{"formula": "Sr2Pt5Ag5", "sg": "Pmmm", "case": "Al substitutional on Pt (next to 5 Ag and 3 Pt), 1 in 10", "xc": "DFT-r2SCAN", "N(E) within ~0.4 eV of EF [states/eV per atom]": 0.332}
{"formula": "anti-CdI2-type tantalum hemicarbide", "case": "Al substitutional on Ta, 1 in 18", "xc": "DFT-HSE06", "N(E) within ~0.4 eV of EF [states/eV per atom]": 0.188}
{"formula": "Ba3PdSn3", "sg": "P-1", "case": "neutral H interstitial, 28-atom cell", "xc": "DFT-HSE06", "N(E) within ~0.4 eV of EF [states/eV per atom]": 0.420}
{"formula": "Au3Ag2In", "sg": "P-6m2", "case": "neutral In-on-Ag antisite, 24-atom cell", "xc": "DFT-HSE06", "N(E) within ~0.4 eV of EF [states/eV per atom]": 0.237}
{"formula": "SnMoTe4", "sg": "P-6m2", "case": "neutral Sn-site vacancy, 24-atom cell", "xc": "r2SCAN+rVV10", "N(E) within ~0.4 eV of EF [states/eV per atom]": 0.371}
{"formula": "CuCo2Ge2", "sg": "P2/c", "xc": "r2SCAN+rVV10", "N(E) within ~0.4 eV of EF [states/eV per atom]": 0.457, "electron spin polarization in an energy window around EF [%]": -4.15, "maximum spin magnetic moment on a single atom [μB]": 0.765}
{"formula": "Ta7Ru6B8", "sg": "P6/m", "xc": "DFT-r2SCAN", "N(E) within ~0.4 eV of EF [states/eV per atom]": 0.367}
{"formula": "BaCuBiAs", "sg": "P4/nmm", "case": "neutral As-on-Cu antisite, 32-atom cell", "xc": "DFT-PBEsol", "N(E) within ~0.4 eV of EF [states/eV per atom]": 0.502}
{"formula": "Ti2VAu", "sg": "Ama2", "xc": "DFT-HSE06", "N(E) within ~0.4 eV of EF [states/eV per atom]": 0.632}
{"formula": "TaRu6Al5", "sg": "C2/m", "xc": "DFT-r2SCAN", "N(E) within ~0.4 eV of EF [states/eV per atom]": 0.617}
{"formula": "ordered PuSe0.25S0.75", "sg": "Pm-3m", "xc": "DFT (LDA)", "N(E) within ~0.4 eV of EF [states/eV per atom]": 2.870, "electron spin polarization in an energy window around EF [%]": 87.20, "maximum spin magnetic moment on a single atom [μB]": 4.851}
{"formula": "NbV2", "sg": "Fd-3m", "case": "neutral Nb-on-V antisite, 24-atom cell", "xc": "v2-sregTM", "N(E) within ~0.4 eV of EF [states/eV per atom]": 1.208}
{"formula": "CaPdGa2Si", "sg": "C2", "xc": "MS-PBEl", "N(E) within ~0.4 eV of EF [states/eV per atom]": 0.302}
{"formula": "SrAu2Ga2", "sg": "P4/nmm", "case": "neutral Au-site vacancy (4-fold site), 30-atom cell", "xc": "DFT-PBEsol", "N(E) within ~0.4 eV of EF [states/eV per atom]": 0.458}
{"formula": "Ag4PtCu3", "sg": "C2/m", "xc": "DFT-PBEsol", "N(E) within ~0.4 eV of EF [states/eV per atom]": 0.282, "E_mix (ref. Pt5Cu3 and Ag5Cu3, both R-3m) [meV per atom]": 3.179}
{"formula": "Ag6Al", "sg": "C2/m", "case": "Pt substituting for Ag (next to 11 Ag and 1 Al), 1 in 24", "xc": "DFT-PBEsol", "N(E) within ~0.4 eV of EF [states/eV per atom]": 0.286}
{"formula": "TiCu3Zn4", "sg": "P4/mmm", "xc": "DFT-HSE06", "N(E) within ~0.4 eV of EF [states/eV per atom]": 0.389}
{"formula": "La2NTe", "sg": "Cccm", "case": "neutral N interstitial, 32-atom cell", "xc": "BLYP", "N(E) within ~0.4 eV of EF [states/eV per atom]": 0.436}
{"formula": "Cr3Si-type Nb3Rh", "case": "W substitutional on Nb, 8.33% W", "xc": "r2SCAN+SOC", "N(E) within ~0.4 eV of EF [states/eV per atom]": 0.855}
{"formula": "A15 Ta3Au", "sg": "Pm-3n", "case": "Nb substitutional on Au, 12.5% Nb", "xc": "BEEF-vdW", "N(E) within ~0.4 eV of EF [states/eV per atom]": 1.043}
{"formula": "SrPt2O6", "sg": "P-31m", "case": "neutral Pt interstitial, 27-atom cell", "xc": "optB88-vdW", "N(E) within ~0.4 eV of EF [states/eV per atom]": 0.456}
{"formula": "Sc4PdGa3", "sg": "Pmm2", "case": "Hf substitutional on Sc (next to 7 Ga), 1 in 16", "xc": "DFT-r2SCAN", "N(E) within ~0.4 eV of EF [states/eV per atom]": 0.698}
{"formula": "LiBa3Ru2O9", "sg": "P-3m1", "case": "neutral Li interstitial, 30-atom cell", "xc": "DFT-PBEsol", "N(E) within ~0.4 eV of EF [states/eV per atom]": 0.556}
{"formula": "Ru2NiAgAl6", "sg": "Amm2", "case": "neutral Ni-on-Ru antisite (next to 9 Al, 1 Ni and 4 Ru), 30-atom cell", "xc": "WC", "N(E) within ~0.4 eV of EF [states/eV per atom]": 0.299}
{"formula": "IrAg2Zn5", "sg": "C2/m", "xc": "DFT-r2SCAN", "N(E) within ~0.4 eV of EF [states/eV per atom]": 0.278}
{"formula": "NiAgS4", "sg": "P2/c", "case": "neutral Ag-site vacancy, 24-atom cell", "xc": "DFT-r2SCAN", "N(E) within ~0.4 eV of EF [states/eV per atom]": 0.564}
{"formula": "molybdenum monoboride", "sg": "C2/c", "case": "Zr substitutional on Mo, 1 in 14", "xc": "optB86b-vdW", "N(E) within ~0.4 eV of EF [states/eV per atom]": 0.430}
{"formula": "beta-NbPt3", "case": "Mn substitutional on Pt (site 1 of 4), 8.33% Mn", "xc": "DFT-r2SCAN", "N(E) within ~0.4 eV of EF [states/eV per atom]": 0.484, "electron spin polarization in an energy window around EF [%]": -14.34, "total spin moment ms of the cell [μB]": 3.35, "maximum spin magnetic moment on a single atom [μB]": 3.879}
{"formula": "MgSc3O", "sg": "Pm-3m", "case": "neutral Mg-on-Sc antisite, 40-atom cell", "xc": "DFT (LDA)", "N(E) within ~0.4 eV of EF [states/eV per atom]": 0.727}
{"formula": "TaWCr2", "sg": "P4/mmm", "case": "neutral Cr vacancy, 32-atom cell", "xc": "vdW-DF3-opt2", "N(E) within ~0.4 eV of EF [states/eV per atom]": 0.734}
{"formula": "Sr2Rh4Sn3Bi", "sg": "P-4m2", "case": "neutral Sn vacancy (4-fold site), 30-atom cell", "xc": "DFT-HSE06", "N(E) within ~0.4 eV of EF [states/eV per atom]": 0.459}
{"formula": "LaIrSbO6", "sg": "P312", "case": "N substitutional on O, 1 in 18", "xc": "DFT-r2SCAN", "N(E) within ~0.4 eV of EF [states/eV per atom]": 0.242, "electron spin polarization in an energy window around EF [%]": -42.65, "total spin moment ms of the cell [μB]": 2, "maximum spin magnetic moment on a single atom [μB]": 0.518}